AgGaTe2 [I-42d], Se substituting for Ga, 1 in 8 by r2SCAN meta-GGA => total spin moment ms of the cell 1 μ_B, largest atomic spin magnetic moment 0.230 μ_B
Rb₂AgAsS₄ [#2], Cl_S (site 3 of 4), 1-in-16 replacement by DFT (PBEsol) => total spin moment ms of the cell 1 μ_B, largest atomic spin magnetic moment 0.154 μ_B
Rb₃KAu₂Sb₂ [#6], neutral V_K, 32-site supercell by HSE06 hybrid DFT (remark: doubtful) => total spin moment ms of the cell 1 μ_B
TlP₅ [#26], Si_P (site 4 of 8), 1-in-20 replacement by DFT (PBEsol) (remark: doubtful) => total spin moment ms of the cell 0.333 μ_B, largest atomic spin magnetic moment 0.076 μ_B
SrV₂O₆ [#12], Y_Sr, 1-in-6 replacement by r2SCAN+D3(BJ) => total spin moment ms of the cell 1 μ_B, largest atomic spin magnetic moment 0.173 μ_B
Ba2CrNbO6 [Fm-3m], neutral O vacancy, 40-atom cell by r2SCAN+rVV10 (remark: not the ground state) => total spin moment ms of the cell 12 μ_B, largest atomic spin magnetic moment 2.896 μ_B
SbSe2, Bi substituting for Se (3-fold site) in a sheet, 1 in 48 by DFT-LDA => total spin moment ms of the cell 1 μ_B, largest atomic spin magnetic moment 0.220 μ_B
β-V₂O₅ [#11], Ge_O (site 5 of 5), 1-in-20 replacement by rVV10 (remark: doubtful: the moment doesn't fit the electron count, so bands are partly filled on this k-mesh) => total spin moment ms of the cell 3.897 μ_B, largest atomic spin magnetic moment 0.714 μ_B